DFT results

Crystal, Case, Method, Remark, Result
bare TiN(100), "C atom (in CH3; bonded to 3 H, and to Ti of the surface) of the adsorbed product of the step AlMe2(OiPr) → AlMe(OiPr)* + Me*, coverage 0.86 per nm²", r2SCAN on r2SCAN+rVV10 geometries, the program warned about the relaxation's electronic state; the product may have lower forms; the hole is probably overscreened in this small cell, "Bader charge of C (with the core hole, counting its charge) -1.19 e; adsorbate's gain of Bader electrons with the core hole (which overstates the charge transfer) 0.49"
"θ-TaN(0001), with a full layer of NH in the places of the next N", "C atom (in C3H9Si; bonded to 3 H and Si; one of 3 alike) of the adsorbed product of the step N-H* + SiMe3(NMe2) → N-SiMe3* + HNMe2, coverage 1.12 × 10¹⁴ cm⁻²", r2SCAN on r2SCAN+rVV10 geometries, an idealized termination; the program warned about the relaxation's electronic state; the product may have lower forms; the hole is probably overscreened in this small cell, "Bader charge of C (with the core hole, counting its charge) -1.37 e; adsorbate's gain of Bader electrons with the core hole (which overstates the charge transfer) 0.29"
clean (-111) face of HfO2 in the monoclinic phase, "C atom (bonded to 2 C and 2 Co) of intact adsorbed dicobalt hexacarbonyl tert-butylacetylene, coverage 0.76 × 10¹⁴ cm⁻²", r2SCAN on r2SCAN+rVV10 geometries, "at best metastable, as a reacted form is lower", Bader charge of C (ground state) -0.30 e
α-cristobalite SiO2(101) surface with 4.9 OCH3 groups per nm², "C atom (in C2H5S; bonded to 3 H and C) of reacted EtSH (split into C3H8S (with CH3 from the slab, with no bond to the surface) and H (on O)), coverage 0.61 × 10¹⁴ cm⁻²", r2SCAN on r2SCAN+rVV10 geometries, other products may be lower, "Bader charge of C (ground state) 0.04 e; Bader charge of C (with the core hole, counting its charge) -1.10 e; adsorbate's gain of Bader electrons with the core hole (which overstates the charge transfer) 0.12"
amorphous Al2O3 bearing 7.2 fluorine atoms per square nanometer, "C atom (bonded to 3 H and Pt; one of 3 alike) of intact adsorbed Pt(MeCp)Me3, coverage 0.90 × 10¹⁴ cm⁻²", r2SCAN on r2SCAN+rVV10 geometries, "one small patch, and a learned potential made the glass; the surface is metastable, as it has a lower form", "Bader charge of C (ground state) -0.14 e; Bader charge of C (with the core hole, counting its charge) -1.05 e; adsorbate's gain of Bader electrons with the core hole (which overstates the charge transfer) 0.07; range of the initial-state C 1s shifts over the like atoms (highest less lowest) 0.29 eV"
a-Si3N4 with 4.3 NH2/nm² and 4.3 NH/nm², "C atom (in C11H20O2; bonded to 2 C and O) of reacted 2,2,6,6-tetramethyl-3,5-heptanedione (enol) (inserted into a surface Si-N bond), coverage 0.43 × 10¹⁴ cm⁻²", r2SCAN on r2SCAN+rVV10 geometries, "one small patch, and a learned potential made the glass; the surface is metastable, as it has a lower form; other products may be lower", "Bader charge of C (ground state) 0.44 e; Bader charge of C (with the core hole, counting its charge) -0.62 e; adsorbate's gain of Bader electrons with the core hole (which overstates the charge transfer) 0.20"
unterminated 4H-SiC(11-20) surface, "surface C atom (bonded to 3 Si, and to C of the adsorbate; 0.1 Å above the adsorbate-free surface's top heavy atom) beside intact adsorbed aniline, coverage 0.93 × 10¹⁴ cm⁻²", r2SCAN on r2SCAN+rVV10 geometries, -, "Bader charge of C (ground state) -2.04 e; Bader charge of C (with the core hole, counting its charge) -1.96 e"
bare (110)-oriented tungsten surface, "C atom (in C2H5N; bonded to 3 H and N) of the adsorbed product of the step NMe2* → MeN=CH2* + H* (earlier: NMe2 is adsorbed alone), coverage 0.88 × 10¹⁴ cm⁻²", r2SCAN on r2SCAN+rVV10 geometries, the product may have lower forms, "Bader charge of C (ground state) 0.30 e; Bader charge of C (with the core hole, counting its charge) -0.80 e; adsorbate's gain of Bader electrons with the core hole (which overstates the charge transfer) 0.50"
clean (-111) face of ZrO2 in the monoclinic phase, "C atom (bonded to H, C and 2 Co) of intact adsorbed dicobalt hexacarbonyl tert-butylacetylene, coverage 0.75 × 10¹⁴ cm⁻²", r2SCAN on r2SCAN+rVV10 geometries, "at best metastable, as a reacted form is lower; less sure, as electrons probably drifted into a level that the hole pulls down", "Bader charge of C (with the core hole, counting its charge) -1.24 e; adsorbate's gain of Bader electrons with the core hole (which overstates the charge transfer) 0.16"
bare (10-10) face of GaN, "C atom (in CH3; bonded to 3 H, and to Ga of the surface) of reacted AlMe2(OiPr) (split into C4H10AlO (on Ga and N) and CH3 (on Ga)), coverage 1.01 × 10¹⁴ cm⁻²", r2SCAN on r2SCAN+rVV10 geometries, other products may be lower, "Bader charge of C (ground state) -0.42 e; Bader charge of C (with the core hole, counting its charge) -1.21 e; adsorbate's gain of Bader electrons with the core hole (which overstates the charge transfer) 0.37"